Simulation summary

1. Cu7Zn (Fm-3m), neutral Zn_{Cu} center (next to 10 Cu and 2 Zn), simulation box of 32 atoms: HSE03 density of states within about 0.4 eV of the Fermi level 0.225 states/eV per atom
2. SrMg6Au4 (P-6m2): vdW-DF3-opt2 density of states within about 0.4 eV of the Fermi level 0.439 states/eV per atom
3. InAl3P3As (Pmm2), C_{P} center (site 3 of 3), 1 of 12 replaced: r²SCAN substitution energy 2.79 eV
4. LaAg4Al2, (100) slab, thickness: approx. 10 Å, indexing: ordered cell, substitution: Li for outermost Ag: HSE density of states within about 0.2 eV of the Fermi level 0.438 states/eV per atom
5. Ga3BP4 (Amm2): PET-MAD-S 1.6 (machine-learned potential) volume 18.9 Å³ per atom
6. IrRh2Al3 (P4/mmm), neutral V_{Ir} center, simulation box of 24 atoms: r²SCAN mean outward shift of the defect site's first shell of neighbours -0.079 Å, largest shift of a host atom 0.079 Å
7. Nb4V2C3, (10-10) film, about 9 Å thick ({11-20} on the underlying hexagonal axes), with W for the outermost Nb: r²SCAN density of states within about 0.2 eV of the Fermi level 0.519 states/eV per atom, spin polarisation near the Fermi level 16.22 %, largest spin moment on one atom 1.206 μB
8. K2NiF4-type calcium orthosilicate (I4/mmm), Ca-site vanadium, 1 of 10 replaced: r²SCAN lattice constant a 3.548 Å, lattice constant c 11.71 Å, mean distance from the doped site to its 9 nearest neighbours 2.476 Å, change in volume per atom -1.042 %
9. CrIr3 (Pm-3m): r²SCAN density of states within about 0.4 eV of the Fermi level 0.679 states/eV per atom, spin polarisation near the Fermi level 33.22 %, largest spin moment on one atom 2.384 μB
10. NaRhS2 (P-3m1), (10-10) surface, 9.3 Å film: HSE surface energy 0.82 J/m²
11. TaSn4S7Se3 (P3m1): rVV10 density of states within about 0.4 eV of the Fermi level 0.215 states/eV per atom
12. Ga2Al3SbP4 (Cm): HSE density 3.538 g/cm³, mean distance to the nearest neighbour 2.390 Å, lattice constant a 13.12 Å, lattice constant b 3.959 Å, lattice constant c 9.684 Å, β of the conventional cell 119.6 °
13. Na2InRhO4 (P2/m), Mg_{Na} center (site 1 of 2), 1 of 8 replaced: Hartree-Fock net spin moment of the cell 1 μB, largest spin moment on one atom 0.823 μB
14. Mo6PtNi (P4/mmm), Nb_{Mo} center (next to 8 Mo and 4 Ni), 1 of 24 replaced: GGA-PBEsol substitution energy 0.01 eV
15. Hf3Se4Te2 (C2/m), two-dimensional crystal, 1L: r²SCAN+D3(BJ) cleavage energy 0.32 J/m²
16. Hf5Fe4Pd (P4/mmm), (101) surface, 12.1 Å film: HLE17 work function 4.08 eV
17. MnFeCo2 (I-4m2): GGA-PBEsol (remark: doubtful) elastic constant C13 134.8 GPa, elastic constant C33 282.6 GPa, elastic constant C44 188.8 GPa, largest spin moment on one atom 2.253 μB, Poisson's ratio (Hill average) 0.215
18. IrFe3Ru5 (Imm2): r²SCAN (remark: doubtful) energy of mixing from IrRu8 and IrFe8 in the I4/mmm structure 37.56 meV/atom
19. fluorite calcium difluoride, Ce_{Ca} center, 1 of 8 replaced: rMS-RPBEl net spin moment of the cell 1.926 μB, largest spin moment on one atom 1.439 μB
20. LiPtPd2 (Cmmm): WC computed band gap 0.00 eV
21. Y4ScSe4 (110) (I4/m), 18.5 Å thick film: r²SCAN surface energy 0.82 J/m²
22. MgCu2SnSe4 (I-4), Ga_{Sn} center, 1 of 4 replaced: HSE computed widest gap near the Fermi level 1.139 eV, computed gap between filled and empty levels 0.000 eV
23. MgZn2SeTe2 (P3m1): HSE computed widest gap near the Fermi level 1.533 eV, computed gap between filled and empty levels 1.533 eV
24. tin ditelluride (P63mc), Al_{Sn} center, 1 of 8 replaced: HSE06+D3(BJ) substitution energy -0.45 eV
25. Mg2HgZnS4 (P3m1), neutral F_{i} center, simulation box of 32 atoms: r²SCAN largest shift of a host atom 0.307 Å
26. LaCo2Ga5 (100) (Immm), 7.9 Å thick film: HSE (remark: doubtful: it includes the strain energy of another functional's geometry) surface energy 1.41 J/m²
27. Sn2HgS3 (001) (I4/mmm), 17.7 Å thick film: DFT-LDA density of states within about 0.2 eV of the Fermi level 0.140 states/eV per atom
28. Y2TeS (P63/mmc), (11-20) surface, 8.0 Å film: r²SCAN mean distance to the nearest neighbour 2.780 Å, distance between the film's outermost nuclei 6.658 Å, shortest distance between two atoms 2.654 Å
29. CaInCl3 (Cmcm), Pb substituting for In, 1 in 6: r²SCAN+rVV10 lattice constant a 3.999 Å, lattice constant b 13.39 Å, lattice constant c 10.36 Å, change in volume per atom 0.437 %
30. CoPdNi5 (I4mm): r²SCAN density of states within about 0.4 eV of the Fermi level 1.127 states/eV per atom, spin polarisation near the Fermi level -72.79 %, largest spin moment on one atom 1.981 μB
31. Ti3Mo2Si3C8 (P3m1): mBEEF (remark: doubtful: it includes the strain energy of another functional's geometry) energy of formation 0.04 eV per atom
32. TaNbC2 (11-20) (R3m), 6.2 Å thick film: PET-OMAD-S (machine-learned potential) surface energy 3.20 J/m²